Computed values

Q: What does PBE give for MgTe2 (space group Pnnm)?
A: The density ρ is 5.00 g/cm^3, the E$_{hull}$ (compound itself excluded from the hull) is 44 meV atom⁻¹ and the cohesive energy E$_c$ is 2.65 eV atom⁻¹.

Task: estimate the PBE result for CsNaS (space group P4/nmm).
Answer: density ρ 3.34 g/cm^3, E$_{hull}$ (compound itself excluded from the hull) -25 meV atom⁻¹ and cohesive energy E$_c$ 2.70 eV atom⁻¹

Q: What does r²SCAN give for Cu$_2$HfSi$_2$ (space group No. 139) (no spin)?
A: The density ρ is 8.57 g/cm^3, the cohesive energy E$_c$ is 5.09 eV atom⁻¹ and the density of states at the Fermi level is 0.209 per eV per atom.

Task: estimate the r²SCAN result for O$_3$TlU (space group No. 221).
Answer: density ρ 10.04 g/cm^3, E$_{hull}$ (compound itself excluded from the hull) -59 meV atom⁻¹ and cohesive energy E$_c$ 5.98 eV atom⁻¹

Task: estimate the r²SCAN result for AuGa$_3$Pt$_2$U$_3$ (space group No. 189).
Answer: density ρ 13.74 g/cm^3, E$_{hull}$ (compound itself excluded from the hull) 15 meV atom⁻¹, cohesive energy E$_c$ 5.12 eV atom⁻¹ and density of states at the Fermi level 0.64 per eV per atom

Task: estimate the r²SCAN result for BiPd$_6$Pm (space group No. 123).
Answer: density ρ 11.74 g/cm^3 and density of states at the Fermi level 0.266 per eV per atom

Q: What does r²SCAN give for O$_2$Th (space group No. 136)?
A: The density ρ is 8.45 g/cm^3 and the cohesive energy E$_c$ is 7.84 eV atom⁻¹.
Experimentally, O2Th (Fm-3m) has a cohesive energy of 8.022 eV per atom (heats of formation). Experimentally, O2Th (face-centred cubic, Fm-3m) has a density of 10 g/cm³.

Task: estimate the r²SCAN result for O$_{12}$Y$_4$Zr$_3$ (space group No. 1).
Answer: density ρ 5.42 g/cm^3, E$_{hull}$ (compound itself excluded from the hull) 27 meV atom⁻¹ and cohesive energy E$_c$ 7.38 eV atom⁻¹